Simulation summary

non-polar orthorhombic (Pbcn) HfO2, clamped to the polar phase's (111) plane at +3% biaxial strain, in its own lowest orientation by HSE06 on r2SCAN+rVV10 geometries (remark: not checked against measurements) → relative energy with respect to the ferroelectric Pca2_1 film -22.5 meV per formula unit